{"formula": "AgKO₄P", "sg": "Pna2₁", "xc": "r²SCAN", "calculated band gap [eV]": 0.4}
{"formula": "Cu2CdSnSe2S2", "sg": "Fmm2", "xc": "HSE06", "calculated band gap [eV]": 0.9}
{"formula": "Cl₃Cs₂FV", "sg": "Immm", "xc": "HSE06", "calculated band gap [eV]": 4.0}
{"formula": "CoMoP", "sg": "P2₁/m", "xc": "r²SCAN", "calculated band gap [eV]": 0.0}
{"formula": "YSn", "sg": "Pnma", "xc": "r²SCAN", "calculated band gap [eV]": 0.0}
{"formula": "Ir₈MgSr₃", "sg": "R3m", "xc": "HSE06", "calculated band gap [eV]": 0.0}
{"formula": "ErI₆Tb", "sg": "C2", "xc": "HSE06", "remark": "4f levels left out", "calculated band gap [eV]": 3.5}
{"formula": "InSe₂Ti", "sg": "R3̄m", "xc": "HSE06", "calculated band gap [eV]": 0.0}
{"formula": "Fe₃MnP₄", "sg": "Pm", "xc": "HSE06", "calculated band gap [eV]": 0.0}
{"formula": "Br₈Fe₂Nb", "sg": "C2/m", "xc": "HSE06", "calculated band gap [eV]": 1.5}
{"formula": "SZr₂", "sg": "P3̄m1", "xc": "HSE06", "calculated band gap [eV]": 0.0}
{"formula": "BaTi(PO4)2", "sg": "P-3m1", "experiment": "BaTi(PO4)2 (phase not stated): band gap 3.8 eV (298 K)", "xc": "HSE06", "calculated band gap [eV]": 4.1}